Computed values

GGA-PBEsol predicts that Ru self-diffusion along the (11-22)[1-100] symmetric tilt grain boundary in hcp Ru (remark: the same calculation in r2SCAN missed its lab check) has an Em of the Ru vacancy along [1-100] of 1.94 eV, an Em of the Ru vacancy along [11-2-3] of 1.11 eV, a Ru self-interstitial migration energy along [1-100] of 1.92 eV and a Ru self-interstitial migration energy along [11-2-3] of 0.35 eV.